Simulation summary

According to PBE+D3, an In4GaP3As2(11-20) slab (space group R3m) (6.2 Å thick film) has an ionization potential (IP) of 5.10 eV. At the RPBE level, an antifluorite Ir2P(111) slab (9.7 Å thick film) shows a work function Φ of 4.15 eV. At the DFT (LDA) level, a SnSiO4(010) slab (space group Cmmm) (6.4 Å thick film) shows an E_vac − E_CBM of 6.16 eV. According to DFT-PBEsol, a ZrTa2C3(10-10) slab (space group P-3m1) (8.3 Å thick film) has a DOS within ~0.2 eV of EF of 0.350 states/eV per atom.